DFT results

LAK on r²SCAN geometries gives a Ga atom (neighbours O at 1.85, 1.89, 1.92, 2.06 and 2.30 Å; nearest metal Zn at 3.05 Å; 2.83 Å from the defect) at interstitial H (charge +1; as a hydroxyl; nearest metals Zn at 2.5 Å, In at 2.7 Å, Ga at 2.8 Å, Ga at 3.0 Å and In at 3.1 Å) in amorphous indium gallium zinc oxide with an atomic ratio of In:Ga:Zn = 3:1:2 (remark: such values missed their lab check; a learned potential made the glass; the structure isn't a minimum in HSE06) a quadrupole coupling C_Q of ⁷¹Ga of -26.9 MHz and a field-gradient asymmetry η of 0.62.